First-principles data

DFT (r2SCAN) run on tetragonal CoPtNi2 (110) surface (space group P4mm, tetragonal), 7.4 Å film finished: density of states N(E) averaged over approximately EF ± 0.2 eV = 1.094 states/eV per atom, spin polarization ratio near the Fermi energy = -63.54 %, largest atomic spin magnetic moment = 2.163 μ_B